1. CsCl-type SrTe (211) surface (Pm-3m): r2SCAN+rVV10 surface energy per unit area 0.49 J/m^2
2. LiHgInSb₂ (R3m): r2SCAN+rVV10 D_calc 6.54 g cm⁻³, E_coh per atom 2.36 eV atom⁻¹, total DOS at the Fermi energy 0.01 per eV per atom